Calculated properties

DFT (r2SCAN) predicts that AgPtSb (space group F-43m) (on the lattice of CuPtSb) has a mean nearest-neighbor separation of 2.639 angstrom and a mean bond length between the Ag site and its 4 nearest neighbours of 2.639 angstrom.

hybrid DFT (HSE06) predicts that Cd4MgTe5 (space group I-4m2, no. 119) (-3% biaxial strain in the (001) plane, other dimensions held) has a mean nearest-neighbor separation of 2.772 angstrom, a shortest bond length from Te to its first coordination sphere of 2.741 angstrom and a longest Te–neighbour distance in the first coordination sphere of 2.789 angstrom.

DFT (r2SCAN) predicts that NiHfZrSi3 (space group Amm2, no. 38) (on the lattice of ZrTiNiSi3) has a mean nearest-neighbor separation of 2.529 angstrom and a mean bond length between the Hf site and its 10 nearest neighbours of 2.672 angstrom.

DFT (r2SCAN) gives Ni2PdHfGe2 (space group P4mm, no. 99) (+3% biaxial strain in the (001) plane, other dimensions held) a mean nearest-neighbor separation of 2.494 angstrom, a shortest bond length from Pd to its first coordination sphere of 2.565 angstrom and a longest Pd–neighbour distance in the first coordination sphere of 3.381 angstrom.

DFT (r2SCAN) gives ZnMgCa (space group I4mm, no. 107) (on the lattice of CaMgCu) a mean nearest-neighbor separation of 2.885 angstrom and a mean bond length between the Zn site and its 12 nearest neighbours of 3.095 angstrom.

DFT (r2SCAN) gives InSrO6I (space group P312, no. 149) (on the lattice of RaInO6I) a mean nearest-neighbor separation of 2.032 angstrom and a mean bond length between the Sr site and its 6 nearest neighbours of 2.740 angstrom.

DFT (r2SCAN) gives MoTiCN (space group P31m, no. 157) (on the lattice of HfMoCN) a mean nearest-neighbor separation of 2.089 angstrom and a mean distance between the Ti site and its first-shell neighbors of 2.208 angstrom.

DFT (r2SCAN) gives alpha-calcium (+3% uniaxial strain along [111], other dimensions held) a mean nearest-neighbor separation of 3.936 angstrom, a shortest bond length from Ca to its first coordination sphere of 3.936 angstrom and a longest Ca–neighbour distance in the first coordination sphere of 4.015 angstrom.